[LDA] trigonal Se (P3221), neutral hydrogen in an interstitial position (H_{i}), 27-atom supercell: calculated gap between filled and empty levels = 0.000 eV